Within MACE-MPA-0 (machine-learned potential), NaMoS3 in Pm-3m (at 1.5 GPa) (remark: without LO-TO splitting) is found to have a highest zone-center phonon of 347 cm-1.
ZrSiC2 in P3m1 was studied in GGA-PBEsol (remark: without LO-TO splitting), where its highest zone-center phonon equals 844 cm-1.
SnCaHf2O6 in Amm2 was studied in SevenNet-0+D3(BJ) (machine-learned potential) (remark: without LO-TO splitting), where its highest zone-center phonon equals 762 cm-1.
AlGaPSb in R3m ((10-10) in-plane biaxial strain of -1.5%) was studied in GGA-PBEsol (remark: without LO-TO splitting), where its highest zone-center phonon equals 391 cm-1.